DFT results

| formula | system | method | nearest-neighbor Al-S distance (charge state 0) [Å] | Al off-site displacement, q = 0 [Å] | nearest-neighbor Al-S distance (charge state -2) [Å] | Al off-site displacement, q = -2 [Å] |
|---|---|---|---|---|---|---|
| stibnite (Sb₂S₃) | Al_{Sb} center, 4c Wyckoff site, 5 S neighbors, mean distance 2.70 Å | r2SCAN+rVV10 | 2.24 | 0.64 | 2.34 | 0.34 |